compound	space group	theory	average distance between B and its 4 nearest neighbours [Å]
Ag2B2SSe3	C2	DFT (r2SCAN)	2.054